DFT results

According to r²SCAN+rVV10, triclinic CuC2S2O6F6 (copper(II) triflate) (#2) (remark: without LO-TO splitting) has an ω_max(Γ) of 1266 cm^-1.